Computed values

| crystal | space group | case | functional | result |
|---|---|---|---|---|
| Ti3AlC4 | Pm-3m | (100) surface | DFT-r2SCAN | non-dissociative H2O adsorption energy with the r2SCAN functional -0.70 eV |
| trigonal ordered Cs0.5Na2.5Bi | P3m1 | - | r2SCAN+rVV10 | bulk modulus K 13 GPa |
| cubic ordered Mg0.25Zn0.75Se | P-43m | - | DFT-r2SCAN | atomic volume 24 Å3/atom |
| orthorhombic TaPd2 | Immm | - | DFT-r2SCAN | bulk modulus K 224 GPa |